First-principles data

Within DFT (r2SCAN), tetragonal Rh$_{2}$InSn [I4/mmm] is found to have an interband ε$_{2}$ averaged over 800–2500 nm of 20. Within DFT (r2SCAN), monoclinic BaAu$_{3}$Si$_{2}$ [C2/m] is found to have an interband ε$_{2}$ averaged over 800–2500 nm of 19. tetragonal Y$_{4}$Ni$_{2}$Pd [I$\bar{4}$2d] was studied in DFT (r2SCAN), where its interband ε$_{2}$ averaged over 800–2500 nm equals 41. Within DFT (r2SCAN), hexagonal InTaS$_{2}$ [P6$_{3}$/mmc] is found to have an interband ε$_{2}$ averaged over 800–2500 nm of 21. Within DFT (r2SCAN), tetragonal ZrNi$_{5}$P [P4/mmm] is found to have an interband ε$_{2}$ averaged over 800–2500 nm of 35. monoclinic Ti$_{5}$VC$_{6}$ [C2/m] was studied in DFT (r2SCAN), where its interband ε$_{2}$ averaged over 800–2500 nm equals 13. rhombohedral PtAgBi$_{6}$ [R$\bar{3}$] was studied in r²SCAN+rVV10, where its interband ε$_{2}$ averaged over 800–2500 nm equals 79. Within r²SCAN+rVV10, monoclinic TiNbTe$_{4}$ [P2/m] is found to have an interband ε$_{2}$ averaged over 800–2500 nm of 18. Within DFT (r2SCAN), monoclinic Ag$_{2}$Zn [C2/m] is found to have an interband ε$_{2}$ averaged over 800–2500 nm of 30. CoGe4 [P3121] was studied in DFT (r2SCAN), where its interband ε$_{2}$ averaged over 800–2500 nm equals 36. tetragonal Y$_{2}$CoAl$_{8}$ [P4/mmm] was studied in DFT (r2SCAN), where its interband ε$_{2}$ averaged over 800–2500 nm equals 25. Within DFT (r2SCAN), monoclinic Sr$_{2}$AlSn [P2$_{1}$/m] is found to have an interband ε$_{2}$ averaged over 800–2500 nm of 9.4. Within DFT (r2SCAN), hexagonal Zr$_{3}$Co$_{2}$CuAl$_{3}$ [P$\bar{6}$2m] is found to have an interband ε$_{2}$ averaged over 800–2500 nm of 35. Within DFT (r2SCAN), Pu2H3Cl [P-3m1] is found to have an interband ε$_{2}$ averaged over 800–2500 nm of 7.6. Within DFT (r2SCAN), Ni10ZnP3 [P-3m1] is found to have an interband ε$_{2}$ averaged over 800–2500 nm of 48. TbAgPb [P63mc] was studied in DFT (r2SCAN), where its interband ε$_{2}$ averaged over 800–2500 nm equals 16.